Calculated properties

- MAX-phase Nb<sub>2</sub>GaC: SCAN electronic density of states near the Fermi level (within about 0.4 eV) 0.404 states/eV per atom
- Ti2MoWCN (Pmm2, orthorhombic), 2 + 2 superlattice: AM05 electronic density of states near the Fermi level (within about 0.4 eV) 0.706 states/eV per atom